Simulation summary

monoclinic In2GaAl3N6 (Cm, no. 8), neutral V_N (next to 3 Al and 1 Ga), 36-atom cell by r²SCAN => largest spin moment on one atom 0.057 μB
orthorhombic TiNbS4 (Cmmm, no. 65), P_S (next to 2 Nb and 1 Ti), 1 in 16 by GGA-PBEsol => lattice constant a 8.317 Å, lattice constant b 8.452 Å, lattice constant c 3.316 Å, mean distance from the doped site to its 3 nearest neighbours 2.430 Å, change in volume per atom 0.271 %
copper by GGA-PBEsol => density of states within about 0.2 eV of the Fermi level 0.298 states/eV per atom, mean Fermi velocity 10.95 10⁵ m/s
Sb2SSeTe (R3m), sheet, 3 layers by HSE03 => theoretical band gap 0.55 eV
marcasite-type chromium diantimonide(010), 13.8 Å film by GGA-PBE (remark: not the ground state) => density of states within about 0.2 eV of the Fermi level 0.590 states/eV per atom, spin polarisation near the Fermi level 34.30 %, largest spin moment on one atom 3.283 μB
hexagonal boron phosphide (P63/mmc, no. 194), 2D form, 3 layers by rev-vdW-DF2 => cleavage energy 0.38 J/m²
rhombohedral ordered Cd0.5Zn0.5Se(11-20) (R3m, no. 160), 8.3 Å film by r²SCAN => surface energy 0.33 J/m²
rhombohedral PbSnSeTe(11-20) (R3m, no. 160), 6.7 Å film by PBE0@PBE => ionization potential 5.08 eV